Simulation summary

compound	space group	method	calculated band gap [eV]
Fe1 O2 Rb1	#82	r²SCAN+U	3.11